harmonic transition-state theory on optB88-vdW//rev-vdW-DF2 predicts that the reaction Ru(C6H6)(chd)* → Ru(cyclo[CH2CHCHCHCHCH])(C6H6)* + H* on Ru(0001) precovered with 7.5 NH per nm² (1.59 nm² cell, chd: 1,3-cyclohexadiene) (remark: the same calculation in rev-vdW-DF2 missed its lab check on clean surfaces' barriers; may be too fast, as any rise to the separated fragments isn't counted) has a log10 of the forward rate constant in s⁻¹ (200 °C) of 3.4, a log10 of the forward rate constant in s⁻¹ (300 °C) of 5.0 and a log10 of the forward rate constant in s⁻¹ (400 °C) of 6.1.